First-principles data

According to r²SCAN, NOZr3 in R-3 has a lattice constant a of 5.641 Å and a lattice constant c of 15.70 Å. At the r²SCAN level, N substituting for O (site 1 of 2) in KSrNb2O6 in Cmmm (1 in 18) shows a lattice constant a of 8.036 Å, a lattice constant b of 8.031 Å, a lattice constant c of 4.024 Å, a mean distance from the doped site to its 2 nearest neighbours of 1.935 Å and a change in volume per atom of 0.271 %. According to r²SCAN, a tin-for-arsenic substitution (site 1 of 5) in Al4As5Ga3P2 in R3m (1 of 15 replaced) has a lattice constant a of 3.978 Å, a lattice constant c of 68.64 Å, a mean distance from the doped site to its 4 nearest neighbours of 2.572 Å and a change in volume per atom of 1.236 %. According to PBEsol, a platinum-for-silicon substitution in D03 trimanganese silicide (1 of 8 replaced) (remark: doubtful) has a lattice constant a of 5.592 Å, a mean distance from the doped site to its 8 nearest neighbours of 2.530 Å and a change in volume per atom of 1.515 %. According to PBEsol, a film, in (11-20) orientation, of Mo2C (dimolybdenum carbide) (film thickness ~10 Å) has a lattice constant a of 5.090 Å, a lattice constant b of 5.132 Å, a mean distance to the nearest neighbour of 2.062 Å and a height between the outermost atoms of 8.938 Å. According to r²SCAN, Pd substituting for V (site 2 of 4) in SrV4O10 in P-1 (1 in 8) has a lattice constant a of 6.140 Å, a lattice constant b of 7.372 Å, a lattice constant c of 9.042 Å, a mean distance from the doped site to its 5 nearest neighbours of 1.966 Å and a change in volume per atom of 1.591 %. At the PBEsol level, a gold-for-cobalt substitution (next to 2 Co, 4 Fe and 6 Pd) in Co3Fe2Pd3 in P-4m2 (1 of 12 replaced) shows a lattice constant a of 3.706 Å, a lattice constant c of 7.338 Å, a mean distance from the doped site to its 12 nearest neighbours of 2.678 Å and a change in volume per atom of 1.766 %. At the r²SCAN level, a gallium-for-silicon substitution (site 3 of 5) in CoNi3Si7V in Amm2 (1 of 14 replaced) shows a lattice constant a of 3.772 Å, a lattice constant b of 7.661 Å, a lattice constant c of 10.83 Å, a mean distance from the doped site to its 4 nearest neighbours of 2.379 Å and a change in volume per atom of 0.848 %. According to r²SCAN, Hf3N6TaZr2 in P3m1 has a lattice constant a of 3.122 Å and a lattice constant c of 16.43 Å. At the r²SCAN level, C2Zr3 in R-3m shows a lattice constant a of 3.340 Å and a lattice constant c of 24.40 Å. At the r²SCAN level, AlInN8Sc6 in P-42m shows a lattice constant a of 4.845 Å and a lattice constant c of 9.615 Å. According to r²SCAN, Cs2Cu2CrTe4 in C2/m has a lattice constant a of 15.81 Å, a lattice constant b of 4.149 Å, a lattice constant c of 8.835 Å, a density of 5.769 g/cm³, a mean distance to the nearest neighbour of 2.907 Å and a β of the conventional cell of 108.4 °. At the HSE06+D3 level, Hf3S3Se2Te in R3 shows a lattice constant a of 6.424 Å, a lattice constant c of 19.05 Å, a density of 6.709 g/cm³, a mean distance to the nearest neighbour of 2.597 Å and a mean spacing of the layers of 6.351 Å. According to r²SCAN, Hf2Pt9Sb in P4/mmm has a lattice constant a of 4.015 Å and a lattice constant c of 12.13 Å. According to r²SCAN, VP4 in C2/m has a lattice constant a of 9.979 Å, a lattice constant b of 3.205 Å, a lattice constant c of 5.136 Å, a density of 3.735 g/cm³, a mean distance to the nearest neighbour of 2.241 Å and a β of the conventional cell of 108.8 °. At the HSE06 level, B2BaGeO6 in R-3 shows a lattice constant a of 4.842 Å and a lattice constant c of 17.32 Å.